HSE run on Ba3SrSnS5 (Cm) finished: median photon energy of the optical transitions = 5.597 eV
M08-HX run on Ag2B2SSe3 (P1) finished: median photon energy of the optical transitions = 8.378 eV
r²SCAN0 run on CaSnP2O8 (C2/m) finished: median photon energy of the optical transitions = 15.10 eV
r²SCAN run on beta-MoSi2 (P6222) finished: median photon energy of the optical transitions = 3.298 eV
HSE run on Bi2SnO5 (Cmc2_1) finished: median photon energy of the optical transitions = 7.824 eV
SCAN+rVV10 run on LaAgSeSO8 (P3m1) finished: median photon energy of the optical transitions = 10.00 eV
evGW0@r²SCAN run on YCuMo2O8 (P-1) finished: median photon energy of the optical transitions = 6.196 eV
r²SCANh run on HfZr3O8 (Pm) finished: median photon energy of the optical transitions = 9.507 eV
GGA-PBEsol run on Ba2Au4SiGeS4Se4 (P2) finished: median photon energy of the optical transitions = 4.485 eV, energy relative to the composition-weighted average of BaAu2GeS2Se2 and BaAu2SiS2Se2 in their P21212 forms = 0.464 meV atom⁻¹, directionally averaged hole effective mass (harmonic mean) = 0.367 mₑ
TASK run on Ba2Sr2SnS5 (Cm) finished: median photon energy of the optical transitions = 6.596 eV
HSE run on NaTiIrSn (F-43m) finished: median photon energy of the optical transitions = 3.938 eV
MS0 run on Zr3TiN4H4 (I4mm) finished: median photon energy of the optical transitions = 5.001 eV
evGW0@r²SCAN run on Sr3Nb2O8 (R-3m) finished: median photon energy of the optical transitions = 10.12 eV
r²SCAN+D4 run on Bi4SeTe5 (P2/m) finished: median photon energy of the optical transitions = 2.338 eV
SCAN run on MgSO4 (I-4) finished: median photon energy of the optical transitions = 13.61 eV
DFT-LDA run on Ba2MgH6 (P-3m1) finished: median photon energy of the optical transitions = 5.438 eV
GGA-PBEsol run on Sb4SiSe8 (F-43m) finished: median photon energy of the optical transitions = 2.924 eV
HSE12 run on InGaAlAsSb2 (P1) finished: median photon energy of the optical transitions = 4.242 eV
rSCAN run on OsIn3 (P4_2/mnm) finished: median photon energy of the optical transitions = 3.106 eV
r²SCAN run on Mg4ZnSTe2Se2 (P1) finished: median photon energy of the optical transitions = 6.083 eV, energy relative to the composition-weighted average of Mg4ZnSSe4 and Mg4ZnSTe4 in their P1 forms = 15.28 meV atom⁻¹
M06-HF run on Na5AgAs2 (C2/m) finished: median photon energy of the optical transitions = 7.776 eV
N12-SX run on Ca2Pb4Te3Se3 (Pmmm) finished: median photon energy of the optical transitions = 3.399 eV
MS0 run on SnSTe (P2_1/c) finished: median photon energy of the optical transitions = 4.352 eV
HSE12s run on RbAlS2 (C2/c) finished: median photon energy of the optical transitions = 8.291 eV